Calculated properties

At the PBEsol on rescaled r2SCAN geometries level, an unsupported 0.22-nm-thick nanosheet with (110) faces, made of Os2Al3 in I4/mmm (1-atom-thick layer) (remark: not checked against measurements) shows an energy per atom relative to the bulk crystal at 0 K of 1.880 eV/atom and a (E − E_bulk)/A at 0 K (A the nominal surface area) of 2.42 J/m^2.